Computed values

- single gas-phase pair of neutral Ar and Hf atoms, most stable electronic state found within the spin-unrestricted approach: scalar-relativistic r2SCAN ⟨S²⟩ value at R = 3.5 Å 2.02